Crystal & Space group & Case & Method & Remark & Result \\
\hline
a-In-Zn-O (cation ratio In:Zn = 2:1) & - & O atom (bonded to 4 In; 3.10 Å from the defect) at an O vacancy holding one H (charge +1; as H on metal; the missing O was bonded to 4 In; nearest metals In at 1.9 Å, In at 2.1 Å, In at 2.4 Å, In at 2.6 Å and In at 3.3 Å) & r2SCAN & such values missed their lab check; a learned potential made the glass & nuclear quadrupole coupling constant C_Q of ¹⁷O 2.17 MHz; η (EFG) 0.48 \\
amorphous Al2O3 with 7.2 OH per nm² & - & band of the Al-O stretch of OH bonded to Al (one mode per cell) at the reacting site before the step O-H* + SiMe3(NMe2) → O-SiMe3* + HNMe2, 1.1 nm² cell & r²SCAN+rVV10 & such values missed their lab check in r2SCAN+rVV10; one small patch, and a learned potential made the glass & ω$_{harm}$ 824 1/cm; harmonic frequency with H replaced by D 808 1/cm \\
beta-gallium sesquioxide & - & Fe atom occupying a Ga lattice site complexed with a Li atom occupying a Ga lattice site, charge +1, spin 3, on the Ga site with 4 O at a mean 1.84 Å and the Ga site with 6 O at a mean 2.00 Å, about C1 symmetry, nucleus: O with 2 Ga at 1.90 to 2.02 Å and 1 Li at 1.95 Å, 4.61 Å from the atom with the most spin & r²SCAN on HSE06 geometries & - & eQV_zz/h at the ¹⁷O nucleus -10.9 MHz; net spin within the atom's Voronoi cell 0.756 electrons \\
product complex for the gas-phase abstraction reaction WOCl$_{4}$ + GeH$_{3}$ → WOCl$_{3}$ + GeH$_{3}$Cl & - & multiplicity = 2 & ωB97M-V//ωB97X-D3(BJ) & not checked against measurements; strong spin-orbit coupling is left out & H(298 K) − ΣH(free reactants, 298 K) -187.9 kJ/mol \\
monoclinic hafnium(IV) oxide & - & Mg atom occupying a Hf lattice site complexed with a N atom occupying an O lattice site, charge 0, spin 1/2, on the O site with 3 Hf at a mean 2.08 Å, about C1 symmetry, nucleus: Hf with 6 O at 2.09 to 2.19 Å and 1 N at 2.21 Å, 2.21 Å from the atom with the most spin & DD-PBE0 on HSE06 geometries & - & net spin within the atom's Voronoi cell -0.006 electrons \\
the reaction Si3H8* → SiH3SiH2SiH2* + H* on Si-terminated CoSi2(111) precovered with 3.4 acac per nm² & - & 1.49 nm² cell, acac: acetylacetonate & optB88-vdW//rev-vdW-DF2 & the same calculation in rev-vdW-DF2 missed its lab check on clean surfaces' barriers; the layer has a lower arrangement that the search missed; the clean surface's cell may differ in width; the clean surface's value is doubtful; it binds differently on the clean surface & change in apparent activation energy relative to the clean surface, both measured from the gas phase 1.22 eV \\
SiO$_{2}$ (silicon(IV) oxide) & P4$_{1}$2$_{1}$2, tetragonal & low cristobalite, [001] uniaxial tensile loading, transverse and shear stresses relaxed & r2SCAN & past the first instability in r2SCAN & energy relative to the unstrained structure at 5% tensile strain 4.8 meV/atom; energy relative to the unstrained structure at 7.5% tensile strain 11.0 meV/atom; energy relative to the unstrained structure at 10% tensile strain 19.8 meV/atom; energy relative to the unstrained structure at 12.5% tensile strain 31.4 meV/atom; energy relative to the unstrained structure at 15% tensile strain 46.1 meV/atom; energy relative to the unstrained structure at 15.6% tensile strain 50.6 meV/atom \\
hydroxylated (0001) surface of wurtzite-type ZnO, bearing 5.6 bridging OH groups per square nanometre & - & reaction O-In(acac)2* + H2O → O-In(OH)(acac)* + Hacac (co-reactant's ligand exchange; following O-H* + In(acac)3 → O-In(acac)2* + Hacac; the grafted In is bonded to one O and one OH of the surface), surface supercell of 1.08 nm² & transition-state theory on HSE06-D3(BJ)//r²SCAN+rVV10 & r2SCAN+rVV10 missed its lab check on barriers; a lower path may exist; the polar slab has an unscreened field; the products lie above the transition state & log10 k (s⁻¹) for barrier crossing starting from an intermediate, 400 °C 5.9 \\
Ru(acac)2(CO)2 adsorbed on Ru(10-15) precovered with 4.1 CH3 per nm² & - & 1.69 nm² cell, acac: acetylacetonate & RPBE//rev-vdW-DF2 & the same calculation in rev-vdW-DF2 missed its lab check on clean surfaces; an adsorbed state may be short-lived & change in adsorption energy relative to the clean surface (positive = weaker binding) 1.87 eV \\
B adatom on free-standing monolayer 2H-MoSe$_{2}$ & - & - & r²SCAN+rVV10 & the same atoms are lower as another defect; such values missed their lab check & (−1/0) acceptor level above the valence band 1.59 eV; (−1/0) acceptor level below the conduction band -0.02 eV; (0/-1) transition level referenced to vacuum -3.99 eV \\
HfSiO4 & I41/amd & Si on Hf's site next to a vacancy of Hf, charge -1, spin 1/2, about C1 symmetry, nucleus: Hf with 8 O at 2.10 to 2.26 Å, 4.55 Å from the atom with the most spin & DD-PBE0 on HSE06 geometries & - & net spin within the atom's Voronoi cell -0.001 electrons \\
hexagonal La2O3 & P-3m1 & Ti on La's site, net spin 1 μB at charge 0 and 0 μB at charge -1, in a metastable form at charge -1 & r2SCAN & such energies were too low in their lab check & vertical electron photoionization energy of the defect in charge state -1 0.93 eV \\